compound	space group	method	result
Ba2NiMnClF7	P21/m	r2SCAN+U	energy above the convex hull 0.0 meV/atom; calculated density 4.79 g/cm³
NbCoRuIr	Pmmm, No. 47	DFT-r2SCAN	first-neighbor distance r(Co–Ir) 2.68 Å; first-neighbor distance r(Nb–Ru) 2.68 Å
Cs₂IF	P4/nmm, No. 129	r2SCAN+rVV10	average atomic basin volume of cesium from Bader analysis 38.7 Å³; average atomic basin volume of iodine from Bader analysis 61.9 Å³; average atomic basin volume of fluorine from Bader analysis 17.6 Å³
PbP6N12H4	Fmm2	r2SCAN shifted to the HSE06 gap with spin–orbit coupling	refractive index n_a at 589 nm 2.04; refractive index n along [010] at λ = 589 nm 2.06; refractive index n_c at 589 nm 2.05
VN₂F₄	P2/m, No. 10	r2SCAN+U+rVV10	hole effective mass along the b axis 2.9 m_e
SrFe(AsO₄)₂	C2/m, No. 12	r2SCAN+U	average electron effective mass 13.00 m_e
CaNi₃AgB	P6/mmm, No. 191	DFT-r2SCAN	Drude plasma frequency 3.75 eV; Fermi-surface rms average of v_F 4.97 ×10⁵ m/s; ρ_0 × λ 18.4 ×10⁻¹⁶ Ω m²; minimum plasma energy ħω_p 2.76 eV; largest principal plasma frequency 5.20 eV; product of bulk resistivity and mean free path (ρ_0λ) along the optimal axis 10.7 ×10⁻¹⁶ Ω m²
CsNb(PO₄)₂	C2/m, No. 12	DFT-r2SCAN	magnitude of C_Q(Nb) 21.4 MHz; Nb NQR frequency ν_NQR (highest line) 3.38 MHz; P-site V_zz -5.40 ×10²¹ V/m²; P quadrupolar asymmetry parameter η_Q 0.15
Ba₂Pd₄GaSn	P3̄m1, No. 164	DFT-r2SCAN	Ga 4p electron count per atom (filled states) 2.3; Ga 4p-band center vs. E_F (occupied states) -2.53 eV; Sn 5s electron count per atom (filled states) 1.5; Sn 5s-band center vs. E_F (occupied states) -7.84 eV; Sn 5p electron count per atom (filled states) 3.1; Sn 5p-band center vs. E_F (occupied states) -2.84 eV
Ca₈Cu₃In₄N₅	Immm, No. 71	DFT-r2SCAN	real dielectric function ε_1(633 nm) 7.6; ε″(633 nm) 15
TcI₃Br	P2₁/m, No. 11	r2SCAN+rVV10 shifted to the HSE06 gap	refractive index at 589 nm for light polarized at 37° to a 3.48; principal refractive index at 589 nm (40° from b) 3.53; principal refractive index at 589 nm (50° from b) 3.80
ZrO₂ (zirconium(IV) oxide)	Pnma, No. 62	DFT-r2SCAN	electron effective mass along b 0.91 m_e; electron effective mass along [001] 0.94 m_e; electron effective mass m_e* along the a direction 12 m_e
Pb₂LuAl₃O₈	Pn3̄m, No. 224	DFT-r2SCAN	Pugh's ratio B/G 2.08; speed of sound (longitudinal) 5.31 km s⁻¹; transverse sound velocity 2.87 km s⁻¹; mean sound velocity v_m 3.21 km s⁻¹; θ_D 389 K; κ_L,min 1.0 W/(m K)
K2InGaBr4	P2/m	r2SCAN+rVV10	In-site V_zz -0.37 ×10²¹ V/m²; In quadrupolar asymmetry parameter η_Q 0.09; magnitude of C_Q(In) 6.95 MHz; In NQR frequency ν_NQR (highest line) 1.16 MHz; Ga-site V_zz 0.122 ×10²¹ V/m²; Ga quadrupolar asymmetry parameter η_Q 0.08
Ag₄InP₁₀	R3m, No. 160	DFT-r2SCAN	L* (CIELAB colour) 65; redness (a*) -1; b* coordinate in CIELAB colour space -2; chroma (C*_ab) 2
PdPtB	P2/m, No. 10	DFT-r2SCAN	Pd 4d electron count per atom (filled states) 9.2; Pd 4d-band center vs. E_F (occupied states) -3.34 eV; Pt 5d electron count per atom (filled states) 8.9; Pt 5d-band center vs. E_F (occupied states) -3.78 eV; B 2p electron count per atom (filled states) 2.4; B 2p-band center vs. E_F (occupied states) -5.04 eV
Mg₂MnTe₃	Cc, No. 9	r2SCAN+rVV10	average atomic basin volume of magnesium from Bader analysis 7.6 Å³; average atomic basin volume of manganese from Bader analysis 17.4 Å³; average atomic basin volume of tellurium from Bader analysis 54.4 Å³
Ag9Zn2Sn	P4/mmm	DFT-r2SCAN	avg. Bader charge (Ag) -0.10 e; avg. Bader charge (Zn) 0.33 e; avg. Bader charge (Sn) 0.26 e
NbNi₄Al	C2/m, No. 12	DFT-r2SCAN	reflectance at 450 nm 55 %; reflectance at 550 nm 48 %; reflectance at 633 nm 47 %; reflectance at 650 nm 46 %
Sr₂Sn₂N	P2₁/m, No. 11	r2SCAN+rVV10	first-neighbor distance r(Sn–N) 2.10 Å; first-neighbor distance r(Sr–N) 2.45 Å; shortest Sn–Sn bond length 2.80 Å
MgNiSn₃	C2/m, No. 12	DFT-r2SCAN	abs. cross section per particle volume (small sphere in water, 400–700 nm) 12 μm²/μm³; abs. cross section per particle volume (small sphere in water, 700–1350 nm) 3.2 μm²/μm³
ScTiSb	P4/nmm, No. 129	DFT-r2SCAN	Drude plasma frequency 1.90 eV; Fermi-surface rms average of v_F 1.93 ×10⁵ m/s; ρ_0 × λ 28.3 ×10⁻¹⁶ Ω m²; minimum plasma energy ħω_p 1.66 eV; largest principal plasma frequency 2.01 eV; product of bulk resistivity and mean free path (ρ_0λ) along the optimal axis 24.8 ×10⁻¹⁶ Ω m²
NiPtF6	R-3	r2SCAN+U	average atomic basin volume of nickel from Bader analysis 8.6 Å³; average atomic basin volume of platinum from Bader analysis 12.1 Å³; average atomic basin volume of fluorine from Bader analysis 12.5 Å³
RbCuPaSe₃	Cmcm, No. 63	r2SCAN+rVV10	atomic volume 28 Å³/atom